Calculated properties

1. ordered InSb<sub>0.5</sub>As<sub>0.5</sub> [P-4m2, tetragonal], +3% (001) biaxial strain: GGA-PBE strain component in the direction normal to (001) -3.265 %
2. Ba<sub>4</sub>BiSb [I4mm, tetragonal], -1% (001) biaxial strain: r2SCAN meta-GGA strain component in the direction normal to (001) 0.469 %
3. Cu2GaAlTe4 [I-4], +0.5% biaxial strain in the (001) plane: GGA-PBEsol strain component in the direction normal to (001) -0.581 %
4. Na<sub>2</sub>NiCl<sub>4</sub> [I4<sub>1</sub>/amd, tetragonal], +3% (001) biaxial strain: GGA-PBEsol strain component in the direction normal to (001) -3.925 %
5. ordered Hf<sub>0.5</sub>Ti<sub>0.5</sub>O<sub>2</sub> [I-4m2, tetragonal], +2% (001) biaxial strain: GGA-PBEsol strain component in the direction normal to (001) -2.505 %
6. ordered Mg<sub>0.5</sub>Zn<sub>0.5</sub>Te [P-4m2, tetragonal], +3% (001) biaxial strain: GGA-PBEsol strain component in the direction normal to (001) -3.721 %
7. Ni<sub>2</sub>TeCS<sub>2</sub> [P2<sub>1</sub>, monoclinic], +1% (001) biaxial strain: GGA-PBE strain component in the direction normal to (001) -0.854 %
8. NbAs [I41md], -1% biaxial strain in the (001) plane: GGA-PBEsol strain component in the direction normal to (001) 1.084 %